First-principles data

Formula, Space group, System, Theory, Remark, Ionization potential [eV]
WSSe, Pm, "isolated sheet, thickness 1 layer", TASK, -, 5.44
HfSe3, -, isolated sheet, hybrid DFT (HSE06), -, 5.83
Ti2VO6, Pnnm, "(001) surface, 12.4 Å thick film", hybrid DFT (HSE06), -, 5.80
Bi2SSeI2, -, "Te substituting for I (site 2 of 2) in a sheet, 1 in 12", DFT (r2SCAN), doubtful, 6.32
ordered CuIn0.5Al0.5Te2, I-4, "(100) surface, 12.2 Å thick film", PBEsol+D3(BJ), -, 4.72
AuTlBr4, C2/m, "sheet, 2 layers", SG4, -, 6.45
ordered Hf0.75Zr0.25S2, -, "Te-for-S substitution (next to 2 Hf and 1 Zr) in a sheet, 1-in-24 replacement", WC, -, 6.18
SrZrSe3, Pnma, "(010) surface, 3.9 Å thick film", DFT (r2SCAN), -, 6.39